DFT results

* Ca$_2$Lu$_2$O$_5$ (P4/mmm): SOGGA enthalpy of formation -2.95 eV atom⁻¹